First-principles data

Crystal, Symmetry, System, Theory, Remark, Result
AgCu4F8, C2/m, -, r²SCAN, -, unit-cell parameter a 11.13 Å; unit cell dimension b 5.920 Å; c lattice constant 7.413 Å
Y3Sb2Te, -, "(10-10)-oriented slab, about 11 Å thick ({211} on the underlying cubic axes), with Sc for the outermost Y", PBEsol, -, mean nearest-neighbor separation 2.905 Å; distance between the outermost atomic planes 10.03 Å; nearest-neighbour distance from a substitution site to the rest of the slab 2.713 Å
Cu7Ag, P-6m2, -, SevenNet-0 (machine-learned potential), -, modulus of rigidity (Hill average) 38.37 GPa; isotropic Young's modulus in the Voigt–Reuss–Hill (VRH) scheme 105.2 GPa; highest Γ-point phonon frequency of the simulation cell 232.0 1/cm; ΔH_mix from the P63/mmc end members Ag and Cu 54.06 meV/atom; Poisson's ratio νH in the Hill approximation 0.371; isotropic aggregate VP 4.534 km/s
SnI2O6F2, -, "Cl-on-O substitution (site 1 of 3) in a sheet, 1 in 18", r2SCAN+rVV10, -, M_tot per cell 1 Bohr magnetons; maximum atom-resolved spin moment 0.156 Bohr magnetons
Ag5Cu4, Fmm2, -, EAM (force field), without LO-TO splitting, maximum zone-center phonon frequency (no LO-TO splitting) 208 1/cm
BiSb3Se4Te2, Cm, "ultrathin sheet, 1 layer", rev-vdW-DF2, -, EA 4.93 eV
Ga7AlN5As3, P3m1, "In-on-Ga substitution (next to 1 N), 1 in 14", SOGGA, -, electronic DOS in a window of about ±0.4 eV centered on the Fermi energy 0.102 states/eV per atom
YMoO4, I4_1/amd, -, HSE06, doubtful: it includes the strain energy of another functional's geometry, heat of formation -2.65 eV/atom
NbAu2Zn3, P4/mmm, "(101) surface, 11.1 Å film", HISS, -, calculated bandgap energy 0.00 eV
CoPdNi3, Cm, -, HSE06, -, electronic DOS in a window of about ±0.2 eV centered on the Fermi energy 0.289 states/eV per atom; spin polarization P close to the Fermi level -24.36 %; maximum atom-resolved spin moment 2.181 Bohr magnetons
Ti2VSe6, C2/m, -, r2SCAN+D3(BJ), -, heat of formation -1.13 eV/atom
TiS, P-6m2, "vanadium-on-Ti substitution, 1 in 18", HSE06, -, electronic DOS in a window of about ±0.4 eV centered on the Fermi energy 0.170 states/eV per atom